DFT results

According to DFT-r2SCAN, rhombohedral Sc<sub>2</sub>ZnTiO<sub>6</sub> (space group R-3) has a lowest ω<sub>opt</sub>(Γ) (< 0 if imaginary) of 123.6 cm^-1, a direction-averaged optical dielectric constant of 4.921, a polarization-averaged long-wavelength refractive index of 2.218 and a birefringence (n<sub>e</sub> − n<sub>o</sub>) of 0.035.

According to vdW-DF-cx, tetragonal SrAgF<sub>4</sub> (space group I4/mcm) has an electronic DOS in a window of about ±0.4 eV centered on the Fermi energy of 0.451 states/eV per atom.

At the MACE-MPA-0 (machine-learned potential) level, tetragonal In<sub>3</sub>SbSe<sub>2</sub> (space group I4/mmm) shows a ΔE<sub>f</sub> of -0.33 eV/atom.

According to DFT-PBEsol, trigonal V<sub>3</sub>Mo<sub>3</sub>Al<sub>2</sub>C<sub>4</sub> (space group P3m1) has a calculated band-gap energy of 0.00 eV.

At the AM05 level, rhombohedral CdZrN<sub>2</sub> (space group R-3m) shows a volume per atom of 12.7 A^3/atom.

According to DFT-HSE06, rhombohedral AuGaO<sub>2</sub> (space group R-3m) (at 20 GPa) has a volume per atom of 11.0 A^3/atom.

According to DFT-HSE06, cubic Ba<sub>3</sub>GeN (space group Pm-3m) has an electronic DOS in a window of about ±0.2 eV centered on the Fermi energy of 1.258 states/eV per atom.

According to rVV10, monoclinic H<sub>2</sub>HgF<sub>4</sub> (space group C2/m) has a volume per atom of 11.9 A^3/atom.

According to DFT-PBEsol, trigonal In<sub>3</sub>NPSb (space group P3m1) has a volume per atom of 24.4 A^3/atom.

According to DD-r2SCANH, orthorhombic CdZnSeTe (space group I2<sub>1</sub>2<sub>1</sub>2<sub>1</sub>) (at 6 GPa) has a calculated band-gap energy of 2.13 eV.

At the DFT-PBEsol level, orthorhombic Sn<sub>3</sub>Si<sub>2</sub>Ge (space group Imm2) (under biaxial strain of -0.5% in the (001) plane) shows a volume per atom of 27.1 A^3/atom.

At the DFT-PBEsol level, orthorhombic MgCd<sub>2</sub>ZnSTe<sub>3</sub> (space group Amm2) (remark: without LO-TO splitting) shows an ω<sub>max</sub>(Γ) of 288 cm^-1.